DFT results

## OH-terminated m-ZrO$_2$(001) (7.5 bridging OH nm⁻²), surface O atom (bonded to 3 Zr; 1.8 Å below the surface's top heavy atom; one of 4 alike)
r2SCAN+rVV10 results
shortest O–Zr bond: 2.06 Å
longest O-Zr bond distance: 2.24 Å